adsorbate-free Mo(110), Si atom (bonded to 4 Mo of the surface) of reacted SiH2I2 (split into Si (on Mo), 2 × H (on Mo) and 2 × I (on Mo)), 0.89 nm⁻² coverage; PBEsol ΔSCF on r2SCAN+rVV10 geometries (remark: not checked against measurements; other products may be lower); Si 2p3/2 XPS chemical shift vs. Si bonded to 2 H and 2 I in SiH₂I₂ vapor with the adsorbate-free surface's work function added -4.77 eV